{"compound": "bare (010) surface of β-Ga₂O₃ in a reconstructed form", "system": "recoil ejection of O from the surface, outward normal impulse on the oxygen atom, bound to the surface via 3 gallium neighbors and recessed 1.53 Å from the highest atom, recoil energy 8.658 eV, one trajectory in a 1.37 nm² cell at 0 K", "method": "r2SCAN molecular dynamics", "kinetic energy of the O along the normal (at 5.49 fs) [eV]": 6.40, "kinetic energy of the O along the normal (at 12.27 fs) [eV]": 3.04, "kinetic energy of the O along the normal (at 21.73 fs) [eV]": 1.47, "kinetic energy of the O along the normal (at 36.92 fs) [eV]": 0.76, "kinetic energy of the O along the normal (at 56.79 fs) [eV]": 0.48, "kinetic energy of the O along the normal (at 77.79 fs) [eV]": 0.31}